Computed values

ordered K₀.₅Na₀.₅H (1 1 0) (P4/mmm), 7.7 Å film / rSCAN (remark: doubtful: it includes the strain energy of another functional's geometry) / surface energy: 0.10 J/m^2